First-principles data

H⁻ production by DEA to gas-phase GeH$_{4}$ with GeH$_{3}$ as the neutral fragment; CCSD(T)//ωB97X-D3(BJ) (remark: not checked against measurements); thermochemical threshold E$_{th}$(0 K): 2.88 eV
SeBr⁻ formation through loss of neutral NH$_{2}$ in DEA to gaseous SeBr(NH$_{2}$); r²SCAN-D4//ωB97X-D3(BJ) (remark: not checked against measurements); thermochemical threshold E$_{th}$(0 K): 0.08 eV